Computed values

## H-phase Ti2AlN, C-for-N substitution (C_{N}), 1 of 8 replaced
DFT-PBEsol results
D(E) averaged from about 0.4 eV below to about 0.4 eV above EF: 0.439 states/eV per atom

## indium [R-3m, No. 166], neutral vacancy (V_{In}), 27-atom host supercell
DFT-PBEsol results
D(E) averaged from about 0.4 eV below to about 0.4 eV above EF: 0.445 states/eV per atom

## ordered Hf0.75Zr0.25N [Pm-3m, No. 221]
DFT (LDA) results
D(E) averaged from about 0.4 eV below to about 0.4 eV above EF: 0.295 states/eV per atom

## Nb2CSn MAX phase [P63/mmc], neutral Nb vacancy, 32-atom cell
SCAN results
D(E) averaged from about 0.4 eV below to about 0.4 eV above EF: 0.490 states/eV per atom

## Nb2CAs MAX phase
DFT-r2SCAN results
D(E) averaged from about 0.4 eV below to about 0.4 eV above EF: 0.338 states/eV per atom

## Au2In2SnSb [Amm2, No. 38]
DFT (LDA) results
D(E) averaged from about 0.4 eV below to about 0.4 eV above EF: 0.412 states/eV per atom

## InFeO3 [P63/mmc, No. 194]
DFT (LDA) results
D(E) averaged from about 0.4 eV below to about 0.4 eV above EF: 0.545 states/eV per atom
spin polarization near the Fermi level: -74.49 %
maximum local spin moment: 2.199 Bohr magnetons

## ordered Sn0.125Ge0.875 [Amm2, No. 38], Al-for-Sn substitution (Al_{Sn}), 1 of 4 replaced
GFN1-xTB (tight binding) results
D(E) averaged from about 0.4 eV below to about 0.4 eV above EF: 0.126 states/eV per atom

## SrGaAl2As [P3m1, No. 156], Si-for-Ga substitution (Si_{Ga}), 1 of 6 replaced
vdW-DF results
D(E) averaged from about 0.4 eV below to about 0.4 eV above EF: 0.233 states/eV per atom

## W3VS4Se4 [P-6m2, No. 187], I-for-Se substitution (I_{Se}) (site 2 of 2), 25% I substitution
PBE+D3(BJ) results
D(E) averaged from about 0.4 eV below to about 0.4 eV above EF: 0.311 states/eV per atom
spin polarization near the Fermi level: -15.32 %
total spin moment ms of the cell: 0.634 Bohr magnetons
maximum local spin moment: 0.600 Bohr magnetons

## MoZrS4 [P-6m2], Bi substituting for S (next to 3 Mo), 1 in 16
r2SCAN+rVV10 results
D(E) averaged from about 0.4 eV below to about 0.4 eV above EF: 0.330 states/eV per atom

## titanium monosilicide [Cmmm, No. 65]
DFT (LDA) results
D(E) averaged from about 0.4 eV below to about 0.4 eV above EF: 0.621 states/eV per atom

## SnWO5 [Pmma, No. 51], H-for-O substitution (H_{O}) (site 1 of 5), 10% H substitution
rev-vdW-DF2 results
D(E) averaged from about 0.4 eV below to about 0.4 eV above EF: 0.168 states/eV per atom

## dicobalt boride [I4/mcm, No. 140], O-for-B substitution (O_{B}), 1 of 8 replaced
DFT-PBEsol results
D(E) averaged from about 0.4 eV below to about 0.4 eV above EF: 1.080 states/eV per atom
spin polarization near the Fermi level: -51.79 %
maximum local spin moment: 1.139 Bohr magnetons

## ordered Ta0.5Nb0.5N [P-6m2, No. 187]
DFT-PBEsol results
D(E) averaged from about 0.4 eV below to about 0.4 eV above EF: 0.098 states/eV per atom
isotropic shear modulus μ (Hill approximation): 242.2 GPa
polycrystalline Young's modulus (Hill): 590.5 GPa
C11: 637.6 GPa
C12: 219.8 GPa
C13: 153.4 GPa

## NiIrSi2 [Pmn21, No. 31]
DFT-r2SCAN results
D(E) averaged from about 0.4 eV below to about 0.4 eV above EF: 0.183 states/eV per atom

## HfNbS4 [P-3m1, No. 164], Bi-for-S substitution (Bi_{S}) (next to 3 Nb), 25% Bi substitution
PBE+D3(BJ) results
D(E) averaged from about 0.4 eV below to about 0.4 eV above EF: 0.417 states/eV per atom

## CoAl2 [P-3m1, No. 164]
DFT (LDA) results
D(E) averaged from about 0.4 eV below to about 0.4 eV above EF: 0.682 states/eV per atom
spin polarization near the Fermi level: -6.64 %
maximum local spin moment: 0.306 Bohr magnetons

## CdFeO2 [R-3m, No. 166]
DFT-PBEsol results
D(E) averaged from about 0.4 eV below to about 0.4 eV above EF: 0.606 states/eV per atom
spin polarization near the Fermi level: -93.63 %
maximum local spin moment: 3.694 Bohr magnetons

## TiSnSe2Te2 [Pm, No. 6], neutral Sn on the Ti site (Sn_{Ti}), 24-atom host supercell
TPSS results
D(E) averaged from about 0.4 eV below to about 0.4 eV above EF: 0.407 states/eV per atom

## iron carbide [Pnma, No. 62], B-for-C substitution (B_{C}), 12.5% B substitution
DFT-PBEsol results
D(E) averaged from about 0.4 eV below to about 0.4 eV above EF: 0.974 states/eV per atom
spin polarization near the Fermi level: -3.32 %
total spin moment ms of the cell: 39.77 Bohr magnetons
maximum local spin moment: 1.806 Bohr magnetons

## Ge3C [P3m1, No. 156]
LAK results
D(E) averaged from about 0.4 eV below to about 0.4 eV above EF: 0.126 states/eV per atom

## TaVTe8 [P422, No. 89]
DFT-PBEsol results
D(E) averaged from about 0.4 eV below to about 0.4 eV above EF: 0.372 states/eV per atom
spin polarization near the Fermi level: 4.97 %
maximum local spin moment: 0.531 Bohr magnetons

## Li2Mg3As2S [P4/mmm, No. 123], neutral Mg vacancy (V_{Mg}) (6-fold site), 32-atom host supercell
DFT-r2SCAN results
D(E) averaged from about 0.4 eV below to about 0.4 eV above EF: 0.300 states/eV per atom